Simulation summary

| compound | space group | theory | result |
|---|---|---|---|
| Nb6Mo5Co | Immm | DFT-PBEsol | V/N 15.9 Å^3/atom |
| YZr$_2$Pt$_9$ | P4/mmm | r2SCAN+SOC | DOS near E$_F$ (about ±0.4 eV) 0.362 states/eV per atom |